Computed values

HgPb₂Cl₄ (space group C2/m, No. 12) / PBEsol / volume: 34.5 Å³/atom